(1 0 0)-oriented Ga₅Ti₂ surface (P4/mbm), 13.6 Å thick film | r2SCAN | electronic density of states near the Fermi level (within about 0.2 eV): 0.737 states/eV per atom
La3Cu4P4O2 (I4/mmm), (101) surface, 11.8 Å film | r2SCAN | calculated bandgap energy: 0.00 eV
La₃PSe₂ (P3̄m1), Va_{Se}× center, supercell of 24 atoms | HSE06 | electronic density of states near the Fermi level (within about 0.4 eV): 0.423 states/eV per atom
Cd2HgZn3Te6 (P31m) | WC (remark: doubtful: it includes the strain energy of another functional's geometry) | ΔEf: -0.33 eV per atom
La2CoCuO6 (R-3), neutral Co-on-Cu antisite, 40-atom cell | PBEsol (remark: doubtful) | total magnetic moment per cell: 9.109 Bohr magnetons | largest atomic spin magnetic moment: 1.845 Bohr magnetons
TaHfTe₂Se₂ (P2/m) | HSE06+D3(BJ) | calculated bandgap energy: 0.00 eV
La5AgPb3 (P63/mcm) | r2SCAN+SOC | ΔEf: -0.71 eV per atom
(101̄0)-oriented Cu₄Hf₃Si₂ surface (P6̄2m), 10.8 Å thick film | r2SCAN | surface formation energy: 2.37 J/m²